Computed values

At the hybrid DFT (HSE06) level, an O vacancy near the interface between amorphous Al2O3 and bixbyite In2O3(001), Al2O3 on top (4.7 Å into the bixbyite In2O3 from interface 1, at a site bonded to 4 In) (remark: one site in one model; shallow levels aren't counted) shows an equilibrium charge state (EF at the VBM of bixbyite-phase In2O3) of 2 e and an equilibrium charge state (EF at the CBM of bixbyite-type In2O3) of 1 e.